First-principles data

Calculations on a Zn atom (bonded to 5 O at 1.98 to 2.34 Å) in amorphous InGaZnO<sub>4</sub> cooled from the melt at 270 K/ps (quenched, defect-free, sample ID 5) with LAK on r2SCAN geometries (remark: such values missed their lab check; a learned potential made the glass) yield a nuclear quadrupole coupling constant C_Q of ⁶⁷Zn of -23.3 MHz.